Simulation summary

We ran r2SCAN on Fe6AlSi (Cmmm) and found that its E_form is -0.2 eV/atom.
We ran r2SCAN on CrFe2GaC (P4/mmm) and found that its E_form is 0.0 eV/atom.
When Y12Co6Te (Im-3) is calculated with r2SCAN, the E_form is -0.2 eV/atom.
We ran r2SCAN on LiScTeS4 (Imma) and found that its E_form is -1.1 eV/atom.
When ZrRh2IrB (P4/mmm) is calculated with r2SCAN, the E_form is -0.8 eV/atom.
We ran r2SCAN+U on CoMnP2O7 (P1) and found that its E_form is -2.3 eV/atom.
When ordered Sr3In1.5Al0.5 (P2_1/m) is calculated with r2SCAN, the E_form is -0.4 eV/atom.
We ran r2SCAN on Ca3Pd4P4 (Pmmm) and found that its E_form is -1.1 eV/atom.
When K3NdTb2S6 (C2/m) is calculated with r2SCAN+rVV10, the E_form is -2.2 eV/atom.
When La3MgRh (C2/m) is calculated with r2SCAN, the E_form is -0.4 eV/atom.
When NiRh6Cu (C2/m) is calculated with r2SCAN, the E_form is 0.0 eV/atom.
We ran r2SCAN+rVV10 on K2CaMgBr6 (P21/c) and found that its E_form is -2.0 eV/atom.
When Ca2Cu4GaSi3 (P-4m2) is calculated with r2SCAN, the E_form is -0.4 eV/atom.
When In3Ga2Sn3 (P-1) is calculated with r2SCAN, the E_form is 0.1 eV/atom.
When Y3NiZn3 (Imm2) is calculated with r2SCAN, the E_form is -0.4 eV/atom.
We ran r2SCAN on Ti4Ir7Sn6 (Im-3m) and found that its E_form is -0.3 eV/atom.
When C26H6F10N2 (P-1) is calculated with r2SCAN+rVV10, the E_form is -0.3 eV/atom.
We ran r2SCAN+rVV10 on PbPtO4 (C2/m) and found that its E_form is -0.8 eV/atom.
We ran r2SCAN on Mg14VSn (Amm2) and found that its E_form is 0.0 eV/atom.
When InAsO3 (Pnma) is calculated with r2SCAN, the E_form is -1.5 eV/atom.
We ran r2SCAN+rVV10 on Y2B6O10(OH)4·H2O (C2/c) and found that its E_form is -2.4 eV/atom.
We ran r2SCAN on PuNb2O8 (C2/m) and found that its E_form is -2.8 eV/atom.
We ran r2SCAN+U on Cs3Tl2PuO6 (C2/m) and found that its E_form is -1.8 eV/atom.
We ran r2SCAN+rVV10 on Fr2NaNpCl6 (Fm-3m) and found that its E_form is -2.4 eV/atom.
We ran r2SCAN on Li2DyNpO6 (R-3) and found that its E_form is -2.9 eV/atom.
When Rb2TlBaBr5 (Cmc2_1) is calculated with r2SCAN+rVV10, the E_form is -1.9 eV/atom.
When RbLiTl2Se2 (Pmc2_1) is calculated with r2SCAN+rVV10, the E_form is -0.9 eV/atom.
When C12H18Cl4N2OZn (P-1) is calculated with r2SCAN+rVV10, the E_form is -0.4 eV/atom.
When Sc6CS2 (P21/c) is calculated with r2SCAN, the E_form is -1.1 eV/atom.
When YPtAl2 (Cmcm) is calculated with r2SCAN, the E_form is -1.1 eV/atom.
We ran r2SCAN+rVV10 on AuNb8Se20 (C2/m) and found that its E_form is -0.9 eV/atom.
When Ca5Sb2As2 (Cmce) is calculated with r2SCAN+rVV10, the E_form is -1.3 eV/atom.